Computed values

| Compound | Symmetry | Case | Functional | Remark | net spin magnetic moment per cell [Bohr magnetons] | Largest single-site spin moment (m_max) [Bohr magnetons] |
|---|---|---|---|---|---|---|
| wurtzite GaP | No. 186 | Ni_{Ga}, 1 in every 18 substituted | r2SCAN meta-GGA | doubtful: the moment doesn't fit the electron count, so bands are partly filled on this k-mesh | 2.249 | 1.099 |
| MoAl2Sr3O9 | No. 164 | neutral V_{Sr} (site 2 of 2), 45-site supercell | r2SCAN+rVV10 | - | 2 | 0.326 |
| AgMgCsSe2 | No. 12 | neutral V_{Ag}, 30-site supercell | MGGAC | - | 1.002 | 0.283 |
| Ba7Sb4O | No. 12 | neutral V_{Ba} (site 4 of 4), 36-site supercell | DFT-LDA | - | 1.904 | 0.266 |